{"compound": "Ti3Ni", "space_group": "P4/mmm, no. 123", "method": "MACE-MPA-0 (machine-learned potential)", "E_form [eV/atom]": -0.20}
{"compound": "CaMgHf2O6", "space_group": "Imm2, no. 44", "method": "r2SCAN+D3(BJ)-ATM", "remark": "doubtful: it includes the strain energy of another functional's geometry", "E_form [eV/atom]": -3.50}
{"compound": "Ti3InC", "space_group": "Cmmm, no. 65", "method": "HSE06", "remark": "doubtful: it includes the strain energy of another functional's geometry", "E_form [eV/atom]": -0.60}
{"compound": "Sr3Al2Se6", "space_group": "I4/mmm, no. 139", "method": "PBEsol", "E_form [eV/atom]": -1.40}